Simulation summary

## monoclinic Tl$_2$Cu(SO$_4$)$_2$·6H$_2$O (No. 14)
r2SCAN+U results
Tl 6s electron count per atom (filled states): 2.0
centroid of the occupied Tl 6s PDOS (E$_{VBM}$ = 0): -2.24 eV
Tl 6p electron count per atom (filled states): 0.4
centroid of the occupied Tl 6p PDOS (E$_{VBM}$ = 0): -2.95 eV
Cu 3d electron count per atom (filled states): 9.2
centroid of the occupied Cu 3d PDOS (E$_{VBM}$ = 0): -3.06 eV

## orthorhombic V$_2$PaGaO$_8$ (No. 65)
DFT-r2SCAN results
Ga 4s electron count per atom (filled states): 0.5
centroid of the occupied Ga 4s PDOS (E$_{VBM}$ = 0): -7.55 eV
Ga 4p electron count per atom (filled states): 0.7
centroid of the occupied Ga 4p PDOS (E$_{VBM}$ = 0): -5.46 eV
Pa 6d electron count per atom (filled states): 1.5
centroid of the occupied Pa 6d PDOS (E$_{VBM}$ = 0): -4.94 eV

## orthorhombic Rh$_4$La$_3$P$_4$ (No. 71)
DFT-r2SCAN results
La 5d electron count per atom (filled states): 2.1
E$_F$-referenced center of mass of the occupied La 5d partial DOS: -3.06 eV
La 4f electron count per atom (filled states): 0.2
E$_F$-referenced center of mass of the occupied La 4f partial DOS: -2.06 eV
Rh 4d electron count per atom (filled states): 8.3
E$_F$-referenced center of mass of the occupied Rh 4d partial DOS: -2.98 eV

## rhombohedral GaIn$_2$Au (No. 160)
DFT-r2SCAN results
Ga 4s electron count per atom (filled states): 1.4
E$_F$-referenced center of mass of the occupied Ga 4s partial DOS: -5.33 eV
Ga 4p electron count per atom (filled states): 1.8
E$_F$-referenced center of mass of the occupied Ga 4p partial DOS: -3.51 eV

## KCoTc2O8 (P-3)
r2SCAN+U results
O 2p electron count per atom (filled states): 4.8
E$_F$-referenced center of mass of the occupied O 2p partial DOS: -5.42 eV

## orthorhombic Ga$_2$Ni$_4$Sc (No. 69)
DFT-r2SCAN results
Sc 3d electron count per atom (filled states): 2.0
E$_F$-referenced center of mass of the occupied Sc 3d partial DOS: -2.32 eV
Ni 3d electron count per atom (filled states): 8.9
E$_F$-referenced center of mass of the occupied Ni 3d partial DOS: -1.92 eV
Ga 4s electron count per atom (filled states): 1.2
E$_F$-referenced center of mass of the occupied Ga 4s partial DOS: -7.33 eV

## La2CoNi (P21/m)
DFT-r2SCAN results
Ni 3d electron count per atom (filled states): 8.8
E$_F$-referenced center of mass of the occupied Ni 3d partial DOS: -1.97 eV

## hexagonal NaCm$_3$SiS$_7$ (No. 173)
DFT-r2SCAN results
Cm 6d orbital occupancy per atom: 1.8
Cm 5f orbital occupancy per atom: 7.1
centroid of the occupied Cm 5f PDOS (VBM set to zero): -2.45 eV
Si 3p electron count per atom (filled states): 2.1
S 3p electron count per atom (filled states): 4.7
centroid of the occupied S 3p PDOS (E$_{VBM}$ = 0): -2.09 eV